monoclinic W$_{4}$TaN$_{5}$ [#8]; MS0; DOS near E$_{F}$ (about ±0.4 eV): 0.440 states/eV per atom